Computed values

Interstitial C in β-Ga2O3 (space group C2/m) (charge +3, spin 1/2, about Cs symmetry, nucleus: Ga with 4 O at 1.79 to 1.96 Å, 2.68 Å from the atom with the most spin) was studied in PBEsol on HSE06 geometries (remark: this charge is never the stable one), where its quadrupole coupling eQVzz/h of ⁶⁹Ga equals 43.4 MHz and its net spin on the atom (in its Voronoi cell) equals 0.021 electrons.
Al(501) surface (space group Fm-3m, cubic) (unreconstructed, vicinal to (100)) was studied in DFT-PBEsol (remark: not checked against measurements), where its work function equals 4.26 eV. As measured, Al (Fm-3m) has a work function of 4.41 eV.
The reaction O-H* + WCl5 → O-WCl4* + HCl at a full inhibitor layer of acetic acid (bound by AcOH + OH* → C2H3O2* + H2O; 5.4 per nm²) on amorphous Al2O3 film surface with an areal OH density of 7.2/nm² (1.11 nm² cell) was studied in HSE06-D3(BJ)//r²SCAN+rVV10 (remark: not checked against measurements; a surface atom is drawn up, over an unknown barrier; an unconfirmed saddle; one patch of a glass that a learned potential made; other bonds change too; the reference layer relaxed to a lower form; the slab has a lower form), where its transition-state energy (relative to the separated reactants) equals 1.48 eV, its activation barrier (from the adsorbed state) equals 2.92 eV and its shift of the transition-state energy by the inhibitor (inhibited less uninhibited surface, each at its best site) equals 3.02 eV.
The reaction Si-N + H2 → Si-H + H-N of one molecule with one Si-N bond in amorphous SiN:H containing 20 at.% hydrogen (modeled as Si44N62H26) (at one 1.71 Å bond picked as typical, with the attacked Si bonded to 4 N, and the leaving N to 3 Si at angles of 111° and 131° to the bond) was studied in r²SCAN+rVV10 (remark: not checked against measurements; the glass is a bond-switching model), where its energy of the molecule beside the bond before it reacts (relative to the free gas and the empty glass) equals 0.40 eV.
The reaction AsH3(g) → AsH2* + H* (dissociative adsorption) at two bonded surface atoms (bare Ge and bare Ge) on otherwise H-passivated Ge(110) surface (1.36 nm² cell) was studied in transition-state theory on HSE06-D3(BJ)//r²SCAN+rVV10 with a ωB97M-V cluster correction (remark: r2SCAN+rVV10 missed its lab check on barriers), where its log10 of the rate of crossing the barrier in s⁻¹ (from the gas at 1 Torr, per free site, 300 °C) equals 0.1, its log10 of the rate of crossing the barrier in s⁻¹ (from the gas at 1 Torr, per free site, 400 °C) equals 0.5, its log10 of the rate of crossing the barrier in s⁻¹ (from the gas at 1 Torr, per free site, 500 °C) equals 0.8, its log10 of the rate constant of crossing the barrier in s⁻¹ (from the adsorbed state, 300 °C) equals 4.6, its log10 of the rate constant of crossing the barrier in s⁻¹ (from the adsorbed state, 400 °C) equals 5.8 and its log10 of the rate constant of crossing the barrier in s⁻¹ (from the adsorbed state, 500 °C) equals 6.6.
the gas-phase reaction Ga(dmap)3 → Ga(dmap)2 + dmap (dmap: 1-dimethylamino-2-propoxo) was studied in ωB97M(2)//PBE0-D3(BJ) (remark: not checked against measurements), where its bond dissociation enthalpy at 298 K equals 406.8 kJ/mol.
gaseous RhBr(CO)2 (name: bromodicarbonylrhodium) was studied in ωB97M-V//ωB97X-D3(BJ), where its root-mean-square radius of the extra electron's orbital in the relaxed anion equals 1.9 Å.
An O atom (bonded to 1 In and 2 Ga at 1.85 to 2.24 Å) in amorphous 2:1:1 indium-gallium-zinc oxide (defect-free, quenched sample 6) was studied in HSE06 on r²SCAN geometries (remark: such values missed their lab check; a learned potential made the glass), where its quadrupole coupling C_Q of ¹⁷O equals 5.67 MHz.